[Si(OH)₄] in water, tetrahedral, singlet | B3LYP-D4/C-PCM with no outer waters | bond length from Si to hydroxide 1.635 Å